Simulation summary

wurtzite aluminum nitride (11-20), 6.3-Å-thick slab by DFT-HSE06 → electron affinity 2.70 eV; vs lab value: AlN (wurtzite, P63mc): electron affinity 1.9 eV (298 K)
wurtzite indium(III) nitride (11-20), 3.5-Å-thick slab by DFT-PBEsol → electron affinity 4.45 eV; vs lab value: InN (P63mc): electron affinity 5.8 eV (approximate)
CdCl2 (Pnnm), (001) surface, 5.8 Å film by DFT-r2SCAN → electron affinity 4.52 eV
GaTe, sheet by DFT-PBEsol → electron affinity 3.82 eV
HfTiS4 (No. 15), 2D sheet, 1L by PBE+D3(BJ) → electron affinity 5.54 eV
tetragonal lithium metaborate (110), 8.9-Å-thick slab by DFT-PBE → electron affinity 1.01 eV
Tl2Ti2AsPSe10 (Cm), sheet, 2 layers by DFT (LDA) → electron affinity 5.10 eV
2H-gallium(II) sulfide, 2D sheet, N = 2 layers by HSE06@PBE → electron affinity 3.59 eV
CaMg2Bi2 (0001) (No. 164), 15.2-Å-thick slab by PBE0@PBE → electron affinity 2.60 eV
Ga2AsSb (11-20) (No. 156), 6.3-Å-thick slab by DFT-PBE → electron affinity 4.47 eV
InCu3O2 (R-3m), (0001) surface, 13.0 Å film by DFT-PBEsol → electron affinity 4.13 eV
Bi3SbSe3Te3, neutral Se vacancy (next to 3 Bi) in a sheet, cell size N_atoms = 20 by RPBE → electron affinity 4.31 eV
yttrium niobate (001) (No. 13), 10.5-Å-thick slab by DFT-r2SCAN → electron affinity 3.61 eV
In6Te3SeS2, sheet by DFT-PBEsol (remark: doubtful) → electron affinity 4.18 eV
PdPtBr2Cl2, 2D sheet by DFT-HSE06 → electron affinity 4.49 eV
gallia, (100)-oriented film, roughly 12 Å in thickness, outermost Ga sites occupied by In by DFT (LDA) → electron affinity 4.98 eV